RPBE run on Ti at the Σ13 (431)[-111] symmetric tilt grain boundary in fcc Cu, 1.02 solute atoms per nm² (remark: the same calculation in r2SCAN missed its lab check) finished: most negative segregation energy among the sites, from the most stable site in bulk Cu (negative = attractive) = -0.49 eV